DFT results

crystal	space group	theory	result
RhPt3Sn4	P2/m	r2SCAN	number of 4d electrons per rhodium atom in filled states 8.5; centre of gravity of the occupied Rh 4d states with respect to the Fermi energy -2.55 eV; number of 5d electrons per platinum atom in filled states 9.0; centre of gravity of the occupied Pt 5d states with respect to the Fermi energy -3.78 eV; number of 5s electrons per tin atom in filled states 1.5; centre of gravity of the occupied Sn 5s states with respect to the Fermi energy -7.71 eV
C5H11IN2OS	No. 2	r2SCAN+rVV10 shifted to the HSE06 gap	zero-frequency electronic refractive index 1.77; electronic part of the relative permittivity (εel) 3.13; real refractive index (589 nm) 1.81; zero-frequency electronic birefringence Δn(0) 0.216; birefringence at 589 nm 0.244; Abbe no. 27
Pd6SiBi2	No. 71	r2SCAN	ε1 at 633 nm -8.3; imaginary part of the dielectric constant at a wavelength of 633 nm 17
K2CoPt2O6	No. 12	r2SCAN+U	magnitude of ms(Co) with SOC 2.61 μB; net spin moment with SOC 3.00 μB per formula unit
TiNb3Ga4	No. 31	r2SCAN	Ti 3d PDOS at EF (states/eV/Ti atom) 0.86; Nb 4d PDOS at EF (states/eV/Nb atom) 0.55; Ga 4s PDOS at EF (states/eV/Ga atom) 0.016; Ga 4p PDOS at EF (states/eV/Ga atom) 0.12
Pd6PtAu	No. 123	r2SCAN	volume dependence of the magnetic moment, ∂ln m/∂ln V 1.16; bulk modulus 188 GPa
Ca4CuIn3	No. 123	r2SCAN	ρλ product along the least favorable axis 19.7 ×10⁻¹⁶ Ω m²
TiCuP	No. 62	r2SCAN	position of the reflectivity dip 480 nm; reflectivity at the dip 43 %
PmHICl	No. 160	r2SCAN+rVV10	electron effective mass m* 1.60 mₑ
C2H9ClFeN3O3S	No. 2	r2SCAN+rVV10	electron mass 8° off the [110] direction 12 mₑ; electron effective mass at 10° from c* 46 mₑ
ThMgHg	No. 189	r2SCAN	ρλ product along the least favorable axis 107 ×10⁻¹⁶ Ω m²
YPtZn	Pnma	r2SCAN	absorption cross section per unit volume of a small sphere in water from 400 to 700 nm 20 μm²/μm³; absorption cross section per unit volume of a small sphere in water from 700 to 1350 nm 5.0 μm²/μm³